Computed values

reaction [VO(H2O)5]²⁺ + HPO4²⁻ ⇌ [VO(HPO4)(H2O)4] + H2O in aqueous solution, ligand, in any protonation state: phosphate by LC-ωPBE-D3(BJ)/SMD//B3LYP-D4 with no outer waters (remark: the same calculation in ωB97M-V/SMD missed its lab check; the method's mean absolute error on like measurements is 10.4 log units) => log10 of the complex formation constant at 25 °C 20.0
interstitial O in amorphous Ga-Zn oxide (Ga:Zn = 1:1) by r2SCAN meta-GGA (remark: a learned potential made the glass; not checked against measurements; a lower hop is often missed) => standard deviation over sites of the lowest single-hop barrier (charge -2, the spare oxide ion moves on) 0.35 eV
GaAs(100)-(2×2), ending in As dimers with one H each, C atom (in C5H16NSi, which has no bond to the surface; bonded to 3 H and Si; C-Si 1.85 Å; one of 2 alike) of reacted SiMe3(NMe2) (turned into C5H16NSi (with H from the slab, with no bond to the surface)), coverage 0.78 per nm² by r2SCAN ΔSCF on r2SCAN+rVV10 geometries (remark: not checked against measurements; other products may be lower) => C 1s core-level shift relative to C bonded to 3 H and one Si in gas-phase SiMe3(NMe2) 0.11 eV, initial-state C 1s CLS (ref.: C bonded to 3 H and Si in gas-phase DMATMS) 1.69 eV, final-state component of the C 1s CLS vs C bonded to 3 H and Si in Me3SiNMe2(g) -1.58 eV
amorphous InGaZnO4 surface model (OH coverage = 6.9 nm⁻²), band of the scissor of CH2 bonded to C and N (mixed with the antisymmetric deformation of CH3 bonded to C; 2 modes per cell) at the reacting site before the step O-H* + O-SiH2(NEt2)* → (O)2SiH2* + HNEt2 (earlier: SiH2(NEt2)2 binds at O-H and loses NEt2 as HNEt2), 1.2 nm² cell by r2SCAN+rVV10 (remark: one small patch, and a learned potential made the glass) => band composition (share of the assigned motion) 62 %
fourth intermediate in the aqueous cleavage of the Ge-O bond of Ge(OH)F2-OSiH3 (a cluster model of SiGe's oxide) by H2O2 (keeping its O-O bond), 3 further explicit waters, etchant at 1 mol/L, associative path; at this point: adduct by B3LYP-D4/C-PCM => length of the Ge–O bond to the leaving group 2.059 Å
bare TiN(100), C atom (bonded to 2 H and O, and to Ti of the surface) of intact adsorbed HCHO, coverage 0.86 per nm² by r2SCAN ΔSCF on r2SCAN+rVV10 geometries (remark: not checked against measurements) => vacuum-referenced C 1s BE shift (adsorbate-free substrate's work function added) from the gas-phase HCHO value for C with bonds to 2 H and O -7.55 eV, initial-state part of the C 1s shift (relative to C bonded to 2 H and O in gaseous HCHO, after adding the adsorbate-free surface's work function) -3.38 eV, final-state (screening) part of the C 1s shift (relative to C bonded to 2 H and O in gaseous HCHO, after adding the adsorbate-free surface's work function) -4.17 eV
adsorption system of C2H6 on hydroxylated HfO2(001) (monoclinic phase), 7.6 bridging OH nm^-2, coverage 0.95 per nm², intact by r2SCAN+rVV10 => E_def(surface) 0.01 eV, E(adsorbate in adsorbed geometry) − E(relaxed free adsorbate) 0.01 eV, adsorbate-surface interaction energy relative to the deformed fragments -0.36 eV, adsorption energy contribution from nonlocal vdW correlation -0.20 eV
formation of RuH(dmbd)F(CO)2 by gas-phase oxidative addition of HF to Ru(dmbd)(CO)2, dmbd: 2,3-dimethylbutadiene by r2SCAN-D4//ωB97X-D3(BJ) (remark: the same calculation in ωB97M-V missed its lab check on transition metals' reaction enthalpies) => heat of reaction ΔH at 298 K -47.8 kJ mol⁻¹
4H-SiC, defect pair of a C-on-Si antisite and a C-on-Si antisite, 4H polytype, charge +1, C1 symmetry, local vibrational mode: the 2nd highest of 5 by r2SCAN meta-GGA (remark: may lie within the host's longitudinal optical band) => change in harmonic wavenumber when both of the defect's carbon-12 atoms are replaced by carbon-13 -18.5 cm⁻¹
interstitial C close to the interfaces between SiO2 and both polar basal faces of 4H-SiC (model 3), 0.6 Å into the amorphous SiO2 from interface 2, the C face, (000-1), of 4H-SiC against SiO2, bonded to 1 C + 1 O at charge +2, bonded to 1 C + 1 H + 1 O + 1 Si at charge -2 by HSE06 hybrid DFT (remark: one site in one model; one charge is only metastable; includes a wider rearrangement of the stack; the defect moves or rebonds away from this site; this method missed its lab check; includes rebonding) => ΔQ between the relaxed geometries of charge states 0 and -2 17.8 amu^½ Å
2H-AlN, defect pair of Hf substituting for Al and Mg substituting for Al, charge 0, atom: N with 2 Al at 1.86 Å, 1 Hf at 1.98 Å and 1 Mg at 2.07 Å, 2.0 Å from the defect by r2SCAN meta-GGA => ground-state Bader charge of N -2.11 e, Bader charge difference Δq of N (defective minus pristine crystal) 0.29 e
BaF2(111), reaction Ba(CH3)* + F* + CH4(g) → Ba(CH3)2* + HF(g) at a top Ba atom (originally bonded to 7 F), 1.48 nm² cell by HSE06-D3(BJ)//r2SCAN+rVV10 (remark: not checked against measurements) => energy of reaction for ligand uptake 3.04 eV
decomposition of surface-bound HCOOH to surface-bound CHOH and O on Ir(211) with 12.8 coadsorbed F atoms per nm², 1.09 nm² cell by RPBE//rev-vdW-DF2 (remark: not checked against measurements; the layer rearranges into a higher form than its reference, and a lower one may exist) => ΔE of reaction with adsorbates at infinite separation 0.68 eV
aqueous-phase acidic hydrolysis of the silicon–nitrogen bond by H3O⁺ in silicon nitride modeled as the Si(NHSiH3)2(NH2)-NHSiH3 cluster, 3 further explicit waters, etchant at 1 mol/L, associative path by PBE0-D3(BJ)/SMD//B3LYP-D4 (remark: this method missed its lab check) => Gibbs free energy of the third intermediate (adduct) relative to the separated reactants at 25 °C -18.5 kJ mol⁻¹, ΔG(separated reactants → adduct Int4) at 25 °C -22.8 kJ mol⁻¹
cubic Y2O3, Ni substituting for Y, charge 0, spin 1/2, on the Y site with 6 O at a mean 2.28 Å, about Ci symmetry, nucleus: Y with 6 O at 2.23 to 2.34 Å, 3.96 Å from the atom with the most spin, mean of 2 alike by PBEsol on HSE06 geometries => Voronoi spin population of the atom 0.000 electrons
rearranged form of bare β-Si3N4(0001), one impact of a neutral 35 eV Ar atom, incident along the normal, aimed at a point 0.1 Å from the highest Si atom, on a line that passes 0.10 Å from Si 0.6 Å below the top and 1.66 Å from N at the top, slab at 0 K, depths below the host's highest atom, negative above it by r2SCAN molecular dynamics (remark: one trajectory, not a mean) => projectile kinetic energy Ek at time 1 fs 35.02 eV, projectile kinetic energy Ek at time 6 fs 34.94 eV, projectile kinetic energy Ek at time 11 fs 34.18 eV, projectile kinetic energy Ek at time 16.2 fs 30.11 eV, projectile kinetic energy Ek at time 22.2 fs 8.12 eV, projectile kinetic energy Ek at time 23.5 fs 4.07 eV
V at the Cu(111)/3C-SiC(111) coincidence interface with Si-terminated SiC, one solute atom per 0.72 nm², matched at 13:9 surface cells, rotated by 13.9°, SiC strained by -1.4% and -1.4% by RPBE (remark: not checked against measurements; an idealized interface, with no sites tried inside the SiC) => impurity segregation energy from substitutional solution in bulk copper, energetically most favourable site (negative if bound) -0.83 eV
(2×2)-O/Ru(0001) (0.25 ML, hcp hollow), F atom (bonded to C; one of 3 alike) of intact adsorbed CF3, coverage 0.99 per nm² by RPBE ΔSCF on r2SCAN+rVV10 geometries (remark: its lab check passed, but had no case like this) => BE(F 1s) relative to the Fermi edge with single-line experimental calibration 685.55 eV
clean germanium (001) surface with a 2×1 reconstruction, reaction SiH3CH3(g) → SiH3* + CH3* (dissociative adsorption; the two halves go to neighbouring atoms of two dimers in one row) at whichever two nearby dimer atoms give the lowest path (bare Ge and bare Ge), 2.56 nm² cell by r2SCAN+rVV10 (remark: this method missed its lab check on barriers; a lower path may exist) => Ea (relative to the adsorbed state) 1.41 eV, saddle-point energy relative to the separated reactants 0.88 eV, reverse barrier 2.09 eV, ΔE‡_overall, largest rise from any state to a subsequent one 1.41 eV
dissociation of adsorbed CoCl2 into adsorbed CoCl and Cl on the I-covered, Si-terminated CoSi2(111) surface (6.3 I nm⁻²), 1.12 nm² cell by harmonic transition-state theory on r2SCAN+rVV10//rev-vdW-DF2 (remark: the same calculation in rev-vdW-DF2 missed its lab check on clean surfaces' barriers; the layer has a lower arrangement that the search missed; the saddle has no imaginary mode on a rigid slab; counts from the reactant's rearranged layer; the top may be too high, as its layer is in a higher form than the reactant's) => log10(k_rev/s⁻¹) at 300 °C, per site at unit coverages 0.9, common logarithm of the reaction probability per surface collision from the gas phase at 300 °C, layer blocking not included 0.0
dissociation step SiI3CH3(a) → CH3(a) + SiI3(a) on the Si-terminated (10-11) slab of hexagonal MoSi2 by harmonic transition-state theory on r2SCAN+rVV10//rev-vdW-DF2 (remark: the same calculation in rev-vdW-DF2 missed its lab check on barriers) => 200 °C forward rate constant, log10(k/s⁻¹) -5.7, 300 °C forward rate constant, log10(k/s⁻¹) -2.4, 400 °C forward rate constant, log10(k/s⁻¹) -0.2, log10 γ at 300 °C, γ = reaction probability per gas-surface collision -14.0
V_O–H pair near the monoclinic HfO2(001)/amorphous SiO2 heterointerface, 2.5 Å into the monoclinic HfO2 from interface 1 by HISS (remark: one site in one model; the passivant doesn't stay bonded at the defect; a nearby site is lower; a lower state of another sort isn't counted; its depth differs with its charge; the same calculation in HSE06 missed its lab check) => +3/+1 transition energy with respect to the valence-band top of monoclinic HfO2 3.26 eV
gas-phase reaction WCl5 + Si(NH2)(OSiH3)3 → W(NHSi(OSiH3)3)Cl4 + HCl, second reactant: a molecular model of an amino group on oxide; surface modeled: silicon oxynitride by PBE0-D3(BJ)//ωB97X-D3(BJ) (remark: not checked against measurements; strong spin-orbit coupling is left out) => heat of reaction ΔH at 298 K -29.2 kJ mol⁻¹
amorphous In-Zn mixed oxide with a molar In-to-Zn ratio of 1:1, O atom (bonded to 1 In and 3 Zn; 3.05 Å from the defect) at interstitial H (charge -1; as H on metal; nearest metals Zn at 1.6 Å, In at 1.9 Å, Zn at 2.2 Å, In at 3.2 Å and In at 3.2 Å) by r2SCAN meta-GGA (remark: such values missed their lab check; a learned potential made the glass; usually not the lowest form at this charge; the sign means little, as η is near 1) => ¹⁷O NMR quadrupolar coupling parameter C_Q -0.84 MHz, ηQ 0.92
ZnO (space group P63mc) doped with 2.6×10²¹ cm⁻³ Bi (6.25% of the Zn sublattice), periodic array of neutral dopants, at the undoped r2SCAN lattice, no spin-orbit coupling by TASK on r2SCAN geometries (remark: not checked against measurements) => calculated Eg (undoped host) 2.068 eV
monoclinic Al7BN8 in Cm, Co substituting for Al, an ordered alloy, on the 4b site with 4 N neighbours at a mean 1.90 Å by DD-RSH-CAM (remark: less sure for a partly filled d or f shell; this method missed its lab check) => (3+/2+) triple donor level above the valence band 0.76 eV, (3+/2+) triple donor level below the conduction band 5.13 eV, (2+/0) transition level above the valence band 1.57 eV, (2+/0) transition level below the conduction band 4.32 eV, (0/-) acceptor level above the valence band 2.32 eV, (0/-) acceptor level below the conduction band 3.58 eV
reaction Sc(cyclo[C(CH2)CHCHCHCH])(MeCp)* → Sc(MeCp)* + cyclo[C(CH2)CHCHCHCH]* on Sc/Si-terminated ScSi(010) (axes c < a < b) by rev-vdW-DF2 (remark: this method missed its lab check; DFT didn't follow the whole path) => forward barrier Ea,fwd, referenced to the adsorbed reactant 1.62 eV
hydroxylated α-Al2O3(0001) surface with 15.3 bridging OH groups per nm², C atom (in a molecule with no bond to the surface; bonded to 2 H and 2 C) of intact adsorbed (2,4-dimethylpentadienyl)(ethylcyclopentadienyl)ruthenium, coverage 0.73 per nm² by r2SCAN+rVV10 => length of the shortest carbon–hydrogen bond 1.09 Å, longest C–H bond length 1.10 Å, min. C-C bond distance 1.50 Å, maximum bond distance r_max(C–C) 1.53 Å, z − z(top heavy atom of the adsorbate-free surface) 4.4 Å
the reaction Hf(CH3O)(MeCp)2N* → Hf(CH3O)(MeCp)2* + N* on Hf/N-terminated HfN(100) by rev-vdW-DF2 (remark: this method puts whole depositions too far uphill) => ΔE of reaction with adsorbates at infinite separation 2.19 eV
a single O adatom on Hf(0001) by RPBE (remark: not checked against measurements; the slab's magnetism may be an artefact) => energy change on adsorbing an isolated atom on the surface (negative if bound) -8.548 eV
rhombohedral LiTaO3 in R3c, LiNbO3-type structure, in tension along [10-11], other stresses relaxed by RPBE (remark: the structure may change to another form before the highest stress; past the first instability in r2SCAN) => true stress at 10% elongation 7.62 GPa, true stress at 12.5% elongation 8.64 GPa
wurtzite GaN, defect pair of Fe substituting for Ga and Be at an interstitial site, charge +1, spin 2, about Cs symmetry, nucleus: Ga with 4 N at 1.92 to 1.96 Å, 2.98 Å from the atom with the most spin, mean of 2 alike by PBEsol on HSE06 geometries (remark: the isotropic part lacks core polarization) => isotropic hf interaction constant a of ⁶⁹Ga 11.1 MHz, axial hyperfine coupling constant b of ⁶⁹Ga (with A∥ = a + 2b) 1.14 MHz